Calculated properties

HfZr4O10 in R-3m, at 10 GPa
functional: PBEsol
m_h* (harmonic average over directions): 0.691 mₑ

orthorhombic Al4P3As in Pmm2
functional: LDA
remark: doubtful
m_h* (harmonic average over directions): 0.322 mₑ

SnGeO4 in Pnc2, +1.5% biaxial strain in the (001) plane
functional: rev-vdW-DF2
remark: doubtful
m_h* (harmonic average over directions): 1.916 mₑ

orthorhombic GaBO2S in Ima2
functional: PBEsol
m_h* (harmonic average over directions): 3.275 mₑ

hexagonal SiC in P63mc, (0001) in-plane biaxial strain of +1.6%, no out-of-plane cell relaxation
functional: PBE
m_h* (harmonic average over directions): 0.522 mₑ
E_strain: 9.413 meV/atom
⟨σ_∥⟩ (tension positive): 8.762 GPa
measured: unstrained SiC (4H, P63mc): hole mass 1 m_e (300 K)

hexagonal NaAlSiO4 in P63
functional: PBE
remark: doubtful
m_h* (harmonic average over directions): 1.944 mₑ

scheelite HfGeO4, shear strain of +6.75% between the [100] and [001] directions
functional: PBEsol
remark: doubtful
m_h* (harmonic average over directions): 1.201 mₑ

orthorhombic HfSiO4 in Fmmm, uniaxially strained by -1.6% along [010]
functional: r2SCAN
remark: doubtful
m_h* (harmonic average over directions): 1.803 mₑ

vacancy-ordered double perovskite Cs2SnCl6
functional: r2SCAN
remark: doubtful
m_h* (harmonic average over directions): 1.902 mₑ

CdZnS2 in P3m1, +3% uniaxial strain along [11-20], other dimensions held
functional: PW91
m_h* (harmonic average over directions): 0.398 mₑ
E_strain: 5.889 meV/atom
uniaxial stress (+ tensile, − compressive): 2.553 GPa

rhombohedral Cs4HfGeCl12 in R-3m
functional: LDA
remark: doubtful
m_h* (harmonic average over directions): 2.156 mₑ

rhombohedral CaPb3S2Se2 in R-3m
functional: WC
m_h* (harmonic average over directions): 0.169 mₑ

SrMg2PAs in P4mm
functional: RPBE
m_h* (harmonic average over directions): 0.603 mₑ

Ba4Hf3ZrO10S2 in P4mm, +2% biaxial strain in the (001) plane, other dimensions held
functional: PBE
m_h* (harmonic average over directions): 0.692 mₑ
⟨σ_∥⟩ (tension positive): 6.355 GPa

tetragonal ScTaO4 in P-4m2
functional: WC
m_h* (harmonic average over directions): 1.143 mₑ

cubic PbZrO3 in Pm-3m
functional: PBEsol
remark: doubtful
m_h* (harmonic average over directions): 1.590 mₑ